Within r²SCAN, Sr2GaO3Cl (P4/nmm) is found to have an electrons per atom (filled shells, Cl 3p) of 5.7 and a band centre from the valence band top (filled shells, Cl 3p) of -2.78 eV. CaLa₂CrO₆ (P-1) was studied in r2SCAN+U shifted to the HSE06 gap, where its refractive index at long wavelengths equals 2.13, its electronic permittivity equals 4.54, its refractive index at 589 nm equals 2.20, its birefringence at long wavelengths equals 0.130, its birefringence at 589 nm equals 0.168 and its onset of direct absorption at 1 per μm equals 2.94 eV.